DFT results

tetragonal AlCo₂Ga(100) surface [P4/mmm, #123], CoGa termination above CoAl and, on the other side, CoAl termination above CoGa; r2SCAN meta-GGA; average surface formation energy 2.00 J m⁻²; average tensile surface stress (τ11 + τ22)/2 2.4 N/m
orthorhombic CaO₄Sr₃ [Cmmm, #65], electron self-trapping; r2SCAN meta-GGA (remark: no self-trapped carrier was found); polaron binding energy 0.00 eV
monoclinic Al₂As₄Sr₃(101) surface [C2/c, #15], Al termination above As, from the bulk band edges; HSE06 hybrid DFT; valence band maximum below the vacuum level 3.95 eV
TlAlGeS3 [P21/m], Ga on Ge's site, in the growth that favours it most; r2SCAN with HSE06 band edges; formation energy for EF in the middle of the band gap 0.70 eV
orthorhombic magnesium diselenite(010) surface [Pbcn, #60], 2 O termination above 2 Se and MgO₃; r2SCAN meta-GGA; surface energy per unit area 0.62 J m⁻²
zincblende silicon carbide, O(C)-Va(Si); HSE06 hybrid DFT (remark: v_Si can rearrange into a lower defect); Eb (EF = Ev + Eg/2, positive = bound) 3.26 eV; Eb (n-type limit, EF = Ec, positive = bound) 4.31 eV; Eb (neutral defects, positive = bound) 5.09 eV
MnCo [Pm-3m], (110) surface, ending in MnCo over MnCo; r2SCAN meta-GGA; electron work function 4.35 eV
tetragonal Co₂MgSi(110) surface [P4/mmm, #123], Co2MgSi termination above Co2MgSi; r2SCAN meta-GGA; local moment on the cobalt atoms nearest the surface 1.22 μ_B
trirutile copper(II) tantalate(100) surface, 2 O termination above O and, on the other side, 3 O termination above CuTa₂; r2SCAN meta-GGA; average surface formation energy 1.04 J m⁻²; average tensile surface stress (τ11 + τ22)/2 0.3 N/m
SrZn2(AsO4)2 [P21/c], Li on Sr's site; r2SCAN with HSE06 band edges; emission linewidth at 300 K for electron capture by the 0 charge state 0.70 eV
orthorhombic BLa₃N₂O₃(001) surface [Pnma, #62], La termination above O, from the bulk band edges; r2SCAN meta-GGA; valence band maximum below the vacuum level 2.91 eV
silicon, P(Si)-P(Si); HSE06 hybrid DFT; transition level ε(2+/1+) measured from the VBM 0.42 eV; transition level ε(2+/1+) measured down from the CBM 0.72 eV; transition level ε(1+/0) measured from the VBM 0.67 eV; transition level ε(1+/0) measured down from the CBM 0.48 eV
delafossite AlAgO2 [R-3m], Sm-on-Ag substitution; HSE06 hybrid DFT (remark: further charges may be stable; 4f levels left out); transition level ε(2+/1+) measured from the VBM 2.03 eV; transition level ε(2+/1+) measured down from the CBM 0.78 eV; transition level ε(1+/0) measured from the VBM 2.59 eV; transition level ε(1+/0) measured down from the CBM 0.21 eV
monoclinic zirconia, Ge(Zr)-Va(Zr); PBE0 (remark: Ge_Zr–v_Zr(-6) may not be converged; v_Zr can rearrange into a lower defect); Eb (Ge(Zr)²⁻ + Va(Zr)⁴⁻ ⇌ (Ge(Zr)-Va(Zr))⁶⁻, positive = bound) -0.72 eV
Mg2CdS3 [Fdd2], (100) surface, ending in Mg2CdS3 over Mg2CdS3, from the bulk band edges; HSE06 hybrid DFT; valence band maximum below the vacuum level 7.04 eV
Cu₂Cd₀.₉Zn₀.₁GeTe₄ [I4̄2m, #121], random solid solution; r2SCAN+rVV10; avg. NN spacing (Cd–Te) 2.82 Å; avg. NN spacing (Zn–Te) 2.67 Å